DFT results

Calculations on Ti2P (P-62m) with r2SCAN meta-GGA yield a crystal density of 4.77 g/cm3, a ΔE vs. competing phases of 13 meV/atom, an E_coh per atom of 5.40 eV per atom and a DOS at E_F of 0.90 per eV per atom. Measurements on Ti2P (phase not stated) find a density of 4.67 g/cm³ (X-ray). Calculations on Ba3In2O6 (I4/mmm) with HSE06 hybrid DFT yield a computed minimum direct energy gap of 2.84 eV. Calculations on Hf2S (No. 194) (compare: mixture) with PBEsol against the same mixture yield a formation energy with respect to competing phases (PBEsol) of -7 meV/atom. Calculations on NiThO3 (No. 221) with r2SCAN+U+rVV10 fit to orders yield a spin-wave bandwidth from exchange constants fitted to magnetic orderings of 246 meV, a Curie-Weiss temperature from energy mapping of -1085 K and a spin-wave speed c from a spin model fitted to the energies of magnetic orderings of 83.4 km s⁻¹. With r2SCAN meta-GGA, we obtain for Re2CoN (No. 187) a formation energy of 0.17 eV per atom. With DFT (PBE), we obtain for ThFe8Al4 (No. 139) a crystal density of 7.17 g/cm3, a ΔE vs. competing phases of 3 meV/atom, an E_coh per atom of 4.81 eV per atom and a DOS at E_F of 0.97 per eV per atom. With a test of r2SCAN+U+rVV10's magnetic order (no splitting calculated), we obtain for MnCl2F (No. 15) a HSE06-calculated average altermagnetic (AM) splitting of opposite-spin bands of 0.000 eV. With r2SCAN meta-GGA, we obtain for Ba2MgH6 (No. 164) a computed band gap of 3.42 eV.